Calculated properties

* amorphous InGaZnO4 of low density (4.75 g/cm³), O atom (bonded to 1 In, 1 Ga and 2 Zn at 1.89 to 2.25 Å), defect-free, quenched sample 8: LAK on r²SCAN geometries (remark: such values missed their lab check; a learned potential made the glass) quadrupole coupling C_Q of ¹⁷O 3.06 MHz